Formula & System & Theory & Remark & Result \\
\hline
clean tungsten (110) surface & reaction MoOF4 → MoOF3* + F* at a full inhibitor layer of butanethiol (bound by BuSH → C4H9S* + ½ H2; 6.1 per nm²), supercell area of 1.48 nm² & r²SCAN+rVV10 & - & Mo–F distance between the reacting atoms in the transition state 2.43 Å; Mo–W distance between the reacting atoms in the transition state 2.82 Å; F–W distance between the reacting atoms in the transition state 2.09 Å \\
clean molybdenum (110) surface & reaction MoF6 → MoF5* + F* at a full inhibitor layer of aniline (bound by aniline → C6H6N* + ½ H2; 2.6 per nm²), supercell area of 1.54 nm² & r²SCAN+rVV10 & the inhibitors move aside, over an unknown barrier & shorter of the two reacting Mo-F distances at the TS 2.11 Å; longer of the two reacting Mo-F distances at the TS 2.27 Å; reacting Mo–Mo distance in the transition state 4.07 Å \\